First-principles data

Within r2SCAN+rVV10, the reaction MoO2Cl* → MoO2* + Cl* (further dissociation; following MoO2Cl2 → MoO2Cl* + Cl*; the grafted Mo is bonded to three Ge of the surface) on bare p(2×2) reconstruction of Ge(100), dimers buckled (surface supercell of 1.28 nm²) is found to have a d(Cl–Ge) at the TS (bond formed) of 2.52 Å, a R(Mo-Cl) in the transition-state geometry, bond broken of 2.65 Å and a lower bound on ν‡ (imaginary mode, absolute value) of 54 cm-1.